Computed values

Mn segregated at the fcc Ir Σ5 (310)[001] symmetric tilt GB, solute coverage of 1.07 nm⁻² | DFT-r2SCAN (remark: this method missed its lab check; the functionals disagree on the sign) | segregation energy from its most stable site in bulk Ir (negative if bound) (most stable site) -0.23 eV